* amorphous 10:1:1 indium-gallium-zinc oxide, O atom (bonded to 2 In and 1 Ga; 2.78 Å from the defect) at an O vacancy holding two H (charge +2; as one H on metal and a hydroxyl; the missing O was bonded to 3 In and 1 Zn; nearest metals In at 1.9 Å, In at 2.3 Å, Zn at 2.6 Å, In at 2.8 Å and In at 3.4 Å): LAK on r2SCAN geometries (remark: such values missed their lab check; a learned potential made the glass) C_Q(¹⁷O) 3.74 MHz
* amorphous 1:1:2 indium-gallium-zinc oxide, O atom (bonded to 1 Ga and 2 Zn at 1.83 to 1.95 Å), pristine structure from quench run 1: LAK on r2SCAN geometries (remark: such values missed their lab check; a learned potential made the glass; the sign means little, as η is near 1) C_Q(¹⁷O) -2.30 MHz
* a-InGaZnO4 (cooling rate 3 K/ps), O atom (bonded to 1 In and 3 Ga; 2.55 Å from the defect) at an O vacancy holding two H (charge 0; as two H on metals; the missing O was bonded to 3 In and 1 Zn; nearest metals Zn at 1.9 Å, In at 2.2 Å, In at 2.2 Å, In at 2.3 Å and Ga at 3.1 Å): LAK on r2SCAN geometries (remark: such values missed their lab check; a learned potential made the glass) C_Q(¹⁷O) 2.36 MHz
* amorphous 3:2:1 indium-gallium-zinc oxide, O atom (bonded to 3 In at 2.05 to 2.20 Å), pristine structure from quench run 1: LAK on r2SCAN geometries (remark: such values missed their lab check; a learned potential made the glass) C_Q(¹⁷O) 3.62 MHz
* amorphous 2:1:1 indium-gallium-zinc oxide, O atom (bonded to 3 In and 1 Ga at 1.95 to 2.45 Å), pristine structure from quench run 7: r²SCAN (remark: such values missed their lab check; a learned potential made the glass) C_Q(¹⁷O) 2.72 MHz, asymmetry parameter of the nuclear quadrupole interaction 0.83
* amorphous In-Zn oxide (In:Zn = 1:3), O atom (bonded to 2 In and 2 Zn at 1.89 to 2.26 Å), defect-free, quenched sample 3: LAK on r2SCAN geometries (remark: such values missed their lab check; a learned potential made the glass) C_Q(¹⁷O) 2.05 MHz
* amorphous 2:1:3 indium-gallium-zinc oxide, O atom (bonded to 1 In, 1 Ga and 1 Zn at 1.86 to 2.22 Å), pristine structure from quench run 2: HSE06 on r2SCAN geometries (remark: such values missed their lab check; a learned potential made the glass) C_Q(¹⁷O) 4.54 MHz
* amorphous 3:1:2 indium-gallium-zinc oxide, O atom (bonded to 3 In and 1 Ga; 2.80 Å from the defect) at an O vacancy holding one H (charge +1; as H on metal; the missing O was bonded to 2 In, 1 Ga and 1 Zn; nearest metals In at 2.0 Å, In at 2.2 Å, Ga at 2.3 Å, Zn at 2.9 Å and Ga at 3.3 Å): HSE06 on r2SCAN geometries (remark: such values missed their lab check; a learned potential made the glass) C_Q(¹⁷O) -2.75 MHz
* amorphous 1:1:4 indium-gallium-zinc oxide, O atom (bonded to 1 In, 1 Ga and 2 Zn at 1.81 to 2.59 Å), pristine structure from quench run 2: LAK on r2SCAN geometries (remark: such values missed their lab check; a learned potential made the glass) C_Q(¹⁷O) 2.02 MHz
* amorphous 1:4:1 indium-gallium-zinc oxide, O atom (bonded to 1 In, 1 Ga and 1 Zn; 3.22 Å from the defect) at an O vacancy (charge 0; the missing O was bonded to 3 Ga; nearest metals Ga at 1.6 Å, Ga at 1.7 Å, Ga at 2.4 Å, Ga at 2.8 Å and Ga at 3.2 Å): r²SCAN (remark: such values missed their lab check; a learned potential made the glass) C_Q(¹⁷O) 5.29 MHz, asymmetry parameter of the nuclear quadrupole interaction 0.59
* gallium zinc oxide (amorphous, 1 Ga per 1 Zn), O atom (bonded to 4 Ga at 1.92 to 2.14 Å), pristine structure from quench run 2: HSE06 on r2SCAN geometries (remark: such values missed their lab check; a learned potential made the glass) C_Q(¹⁷O) 3.50 MHz
* indium gallium oxide (amorphous, 3 In per 1 Ga), O atom (bonded to 4 In at 2.10 to 2.32 Å), pristine structure from quench run 2: r²SCAN (remark: such values missed their lab check; a learned potential made the glass) C_Q(¹⁷O) 3.76 MHz, asymmetry parameter of the nuclear quadrupole interaction 0.51